Simulation summary

Q: What does LDA give for the (110) face of bcc In (7.9 Å thick film) (remark: doubtful)?
A: The density of states within about 0.2 eV of the Fermi level is 0.442 states/eV per atom.

Task: estimate the LDA result for the (10-10) surface of TaN in P63/mmc (10.1 Å film).
Answer: density of states within about 0.2 eV of the Fermi level 0.293 states/eV per atom

Task: estimate the RPBE result for the (001) face of tetragonal MoO2 (7.9 Å thick film) (remark: doubtful: the cells may differ in a second way, such as a distortion that only some of them made, so their differences needn't come from the stated change).
Answer: density of states within about 0.2 eV of the Fermi level 0.548 states/eV per atom, spin polarisation near the Fermi level 3.71 % and largest spin moment on one atom 0.119 μB

Task: estimate the PBE result for the (100) face of D022 TaPd3 (5.9 Å thick film).
Answer: density of states within about 0.2 eV of the Fermi level 0.791 states/eV per atom